We ran DFT-r2SCAN on monoclinic W2SiO6 (No. 8) and found that its net magnetization is 0.00 μB per atom.
When orthorhombic Nb4B3C2 (No. 63) is calculated with DFT-r2SCAN, the net magnetization is 0.00 μB per atom.
We ran DFT-r2SCAN on rhombohedral InAl(BO3)2 (No. 148) and found that its net magnetization is 0.00 μB per atom.
When orthorhombic NaLiPdSe2 (No. 36) is calculated with r²SCAN+rVV10, the net magnetization is 0.00 μB per atom.
We ran r²SCAN+rVV10 on trigonal ScMg3TiSb4 (No. 143) and found that its net magnetization is 0.00 μB per atom.
When triclinic Y2MnBBi (No. 2) is calculated with r²SCAN+rVV10 (remark: the magnetic order is undecided), the net magnetization is 0.00 μB per atom.
When trigonal YPtTiTe5 (No. 143) is calculated with r²SCAN+rVV10, the net magnetization is 0.00 μB per atom.
We ran DFT-r2SCAN on tetragonal CaNi5N4 (No. 123) and found that its net magnetization is 0.00 μB per atom.
We ran DFT-r2SCAN on orthorhombic LaMnFeGaGe (No. 44) and found that its net magnetization is 0.22 μB per atom.
We ran DFT-r2SCAN on tetragonal Ni2Al3 (No. 116) and found that its net magnetization is 0.00 μB per atom.
We ran DFT-r2SCAN on Al2CN (R-3m) and found that its net magnetization is 0.00 μB per atom.
We ran DFT-r2SCAN on Mn5PdPt4 (C2/m) and found that its net magnetization is 0.00 μB per atom.